{"formula": "clean (0001) surface of titanium", "case": "Hf atom (in Cl2Hf; bonded to 2 Cl, and to 5 Ti of the surface) of reacted HfCl4 (split into Cl2Hf (on Ti) and 2 × Cl (on Ti)), 0.84 nm⁻² coverage", "xc": "r2SCAN ΔSCF on r2SCAN+rVV10 geometries", "remark": "not checked against measurements; other products may be lower; less sure for a transition metal in a compound", "Hf 4f7/2 BE shift from Hf with 4 bonded Cl neighbors in HfCl4 vapor (WF of the adsorbate-free surface added) [eV]": -5.01, "hafnium 4f7/2 chemical shift (initial-state part, relative to hafnium bonded to 4 Cl in HfCl4 vapour, after adding the work function of the surface without adsorbates) [eV]": -1.30, "final-state (FS) term of the Hf 4f7/2 CLS (ref. Hf bound to 4 Cl in HfCl4 gas, adsorbate-free surface WF added) [eV]": -3.71}
{"formula": "the reaction Zr(CH3)2Cp2(g) + 2 SiH4(g) → ZrSi2(s) + CpH(g) + 7/2 C2H4(g) + 2 H2(g)", "xc": "rev-vdW-DF2", "remark": "this method missed its lab check, putting depositions too far uphill", "E_elec(products) − E_elec(reactants) [eV]": 0.91, "free energy of reaction, ΔGr, at 200 °C and a partial pressure of 1 bar for each gas [eV]": -1.31, "free energy of reaction, ΔGr, at 300 °C and a partial pressure of 1 bar for each gas [eV]": -1.79, "free energy of reaction, ΔGr, at 400 °C and a partial pressure of 1 bar for each gas [eV]": -2.27}
{"formula": "amorphous In2O3", "case": "metal atom (of those within 4 Å) whose 1s level changes most at an O vacancy (charge +2)", "xc": "LAK on r2SCAN geometries", "remark": "such values missed their lab check, which had only other elements; a learned potential made the glass; some sites aren't minima in HSE06; some sites include a lasting rearrangement of the glass", "mean absolute nuclear quadrupole coupling constant C_Q of indium-115 across 29 sites where that atom is indium [MHz]": 254, "¹¹⁵In nuclear quadrupole coupling constant C_Q (absolute value, minimum over 29 indium sites) [MHz]": 107, "max abs(C_Q) for ¹¹⁵In over 29 sites where that atom is In [MHz]": 379, "¹¹⁵In C_Q magnitude std. dev. (1σ, 29 In sites) [MHz]": 73, "average absolute ¹¹⁵In quadrupole coupling constant C_Q for the 6 sites where In is bonded to 4 O [MHz]": 269, "average absolute ¹¹⁵In quadrupole coupling constant C_Q for the 21 sites where In is bonded to 5 O [MHz]": 261}
{"formula": "amorphous oxide with a metal composition of In:Ga:Zn = 3:2:1", "case": "O atom (bonded to 3 In and 1 Ga; 2.51 Å from the defect) at interstitial H (charge -1; as a hydroxyl; nearest metals Ga at 2.3 Å, In at 2.3 Å, In at 2.6 Å, In at 2.9 Å and Ga at 2.9 Å)", "xc": "HSE06 on r2SCAN geometries", "remark": "such values missed their lab check; a learned potential made the glass; it may ionize in a larger cell; metals trap two of the electrons, and in HSE06 such forms are almost never as stable as charge +1", "¹⁷O quadrupole coupling constant (C_Q) [MHz]": -2.25}
{"formula": "reaction Ir(cod)(Cp)* → Ir(Cp)* + cod* on Ir(111) precovered with 5.6 CO per nm²", "case": "1.61 nm² cell, cod: 1,5-cyclooctadiene", "xc": "rev-vdW-DF2", "remark": "the barrier may be too high, as the path starts above the reactants' lowest state; DFT didn't follow the whole path", "Ir-C bond length in the transition state (breaking bond) [Å]": 2.27, "magnitude of the imaginary vibrational wavenumber at the saddle point, slab kept rigid [cm-1]": 159, "net QTAIM charge on the adsorbate in the transition state [e]": 0.67, "change in forward activation energy on including zero-point energy [eV]": -0.16}
{"formula": "Ru/o-Hf0.5Zr0.5O2/Ru stack in short circuit ((111)-oriented Pca2_1 film, (0001)-oriented metal)", "case": "6 cation planes thick, ordered alloy, hcp Ru strained to fit the film, abrupt single-domain model, polarization counted from cubic fluorite, with Sc in place of all the outermost cations and 1/2 O removed for each outermost cation at its top interface, polarized away from the top interface", "xc": "HSE06 band edges on the r2SCAN+rVV10 line-up", "remark": "this method missed its lab check", "Schottky barrier for electrons ΦBn (P away from the contact) [eV]": 2.60, "electron barrier height for polarization directed toward the interface [eV]": 2.41, "hole injection barrier at the electrode from which the polarization points away [eV]": 3.11, "p-type Schottky barrier with polarisation pointing towards the interface [eV]": 3.30}
{"formula": "Si/Ti-terminated C54-TiSi2(131) surface with one top-plane Ti atom replaced by Hf", "case": "lattice constants ordered a < b < c", "xc": "r2SCAN+rVV10 on rescaled rev-vdW-DF2 geometries", "remark": "the same calculation in rev-vdW-DF2 missed its lab check on pure metals", "substitutional energy of Hf at the Ti site (μ_Hf and μ_Ti from the pure solids) [eV]": 0.15, "solute segregation energy (zero at the corresponding site 4.6 Å deep, negative where this site is more stable) [eV]": -0.20}
{"formula": "atom of antimony in place of silicon at the coincidence boundary between Si-terminated (111) CoSi2 and Ta-terminated (0001) TaN of the WC structure type", "case": "one solute atom per 0.86 nm², with TaN strained -2.2% and -2.2% to fit a 7:12 surface-cell match at 10.9° rotation", "xc": "PBEsol", "remark": "not checked against measurements; an idealized interface, with no sites tried inside the TaN", "solute binding energy at the most stable site relative to a substitutional site in bulk CoSi2, negative if bound [eV]": -0.27}